DFT results

crystal & theory & binding of PH3 [kJ/mol] & density [g/cm³] & largest sphere that passes [Å] \\
\hline
MOF-74(Zn) with 3 out of 6 Zn atoms replaced by Sr and Cl on the aromatic rings & r2SCAN-D4 & 78.2 & 1.45 & 9.1 \\